DFT results

shorted FeCAP made of (001)-oriented Pca21 Hf0.5Zr0.5O2 and W(110) electrodes, 8 cation planes thick, ordered alloy, bcc W strained to fit the film, abrupt single-domain model, polarization counted from cubic fluorite, with 1/2 O removed for each outermost cation at its top interface, polarized away from the top interface | r2SCAN+rVV10 (remark: the same calculation in HSE06 missed its lab check) | EC − EF at the interface that the polarisation points away from: 1.62 eV | Φn (P pointing toward the interface): 1.92 eV | hole barrier Φh at the interface with negative bound polarization charge: 3.00 eV | hole Schottky barrier height with polarization pointing toward the interface: 2.70 eV
N on O's site in amorphous Ga-Zn oxide (Ga:Zn = 1:1), at an O site originally bonded to Ga at 1.91 Å, Zn at 1.98 Å, Zn at 2.00 Å, Zn at 2.02 Å | HSE06 (relaxed in HSE06) (remark: a learned potential made the glass; not checked against measurements, and a related check on crystals missed; the RPA puts such levels lower in energy; one site in one model) | (+/−) CTL below the CBM: 0.90 eV
gas-phase ion-pair formation e⁻ + GeCp(OH) → Ge(OH)⁺ + Cp⁻ + e⁻ | ωB97M-V//ωB97X-D3(BJ) (remark: not checked against measurements) | 0 K thermochemical limit for the reaction: 7.76 eV
aqueous-phase scission of the silicon–nitrogen bond in Si(CH2SiH3)(OH)2-NHSiH3 (a molecular model for SiCN) by HF, associative pathway, 3 additional explicit waters, etchant concentration 1 mol/L | ωB97M-V/C-PCM//B3LYP-D4 (remark: this method missed its lab check) | ΔGRC relative to isolated reactants (T = 25 °C): 35.4 kJ mol⁻¹ | Gibbs energy of activation Δ‡G for TS1 measured from the isolated reactants (formation of the Si-F bond, 25 °C): 59.3 kJ mol⁻¹ | free energy of the adduct intermediate relative to the isolated reactants at 25 °C: -4.0 kJ mol⁻¹ | Gibbs free energy change ΔG on going from the separated reactants to the second TS (Si–N scission) at 25 °C: -4.7 kJ mol⁻¹ | free energy of the product complex with respect to the isolated reactants at 25 °C: -30.5 kJ mol⁻¹
interstitial O at the coincidence interface of tetragonal MoSi2(110) with β-Si3N4(0001), one solute atom per 0.53 nm², matched at 3:1 surface cells, rotated by 29.9°, Si3N4 strained by 3.1% and 2.8% | r2SCAN (remark: not checked against measurements; an idealized interface, with no sites tried inside the Si3N4; the fracture surfaces are metastable; includes a transfer of charge that parted faces wouldn't have) | surface segregation energy of an interstitial solute from bulk MoSi2 onto the Si3N4 fracture surface (< 0 when bound): -1.74 eV
gaseous RhCp(CO)(N2), name: carbonyl(cyclopentadienyl)(dinitrogen)rhodium | r2SCAN-D4//ωB97X-D3(BJ) (remark: not checked against measurements) | vertical ionization potential: 7.25 eV | AIE: 7.13 eV | AEA to a weakly bound anionic complex of fragments: 0.41 eV | anion VDE (anion is a weakly bound complex of fragments): 1.82 eV
gaseous Ti(NMe2)2(OH), name: bis(dimethylamido)(hydroxo)titanium | ωB97M-V without VV10//ωB97X-D3(BJ) | μ_tot: 0.76 D
gaseous Pt(PF3)4, name: tetrakis(trifluorophosphine)platinum | ωB97X-D3(BJ) | Pt Hirshfeld charge: -0.01 e | Hirshfeld charge on each trifluorophosphine ligand: 0.00 e
amorphous In-Ga-Zn-O (In:Ga:Zn = 3:1:2), Ga atom (bonded to 4 O at 1.82 to 1.94 Å), no defects, quench #4 | r2SCAN (remark: such values missed their lab check; a learned potential made the glass) | C_Q(⁷¹Ga): 20.2 MHz | EFG asymmetry parameter η: 0.65
amorphous In-Ga-Zn-O (In:Ga:Zn = 1:3:6), O atom (bonded to 4 Zn; 3.04 Å from the defect) at interstitial H (charge +1; as a hydroxyl; nearest metals Zn at 2.5 Å, In at 2.5 Å, Zn at 2.8 Å, In at 2.8 Å and Zn at 2.8 Å) | LAK on r2SCAN geometries (remark: such values missed their lab check; a learned potential made the glass) | NQCC C_Q for ¹⁷O: 1.70 MHz
gas-phase ion-pair formation e⁻ + Al(allyl) → Al⁺ + allyl⁻ + e⁻ | CCSD(T)//ωB97X-D3(BJ) (remark: not checked against measurements) | 0 K thermochemical limit for the reaction: 8.15 eV
Y2Si2O7 (amorphous), reaction Y-O + H2O → Y-OH + H-O of one molecule with one Y-O bond, at one 2.26 Å bond picked for a low product, with the attacked Y bonded to 8 O, and the leaving O to 1 Si and 2 Y at angles of 98° and 141° to the bond | r2SCAN+rVV10 (remark: barely checked against measurements; a learned potential made the glass; other bonds change too; probably about 0.2 eV too low, to judge by coupled cluster on molecules; the search is unsure in glasses with a metal; the attacked bond doesn't fully break; a higher saddle may lie on the way) | TS energy (relative to the isolated molecule and bare glass): -0.94 eV | energy barrier relative to the most stable pre-reaction complex at the bond: 0.79 eV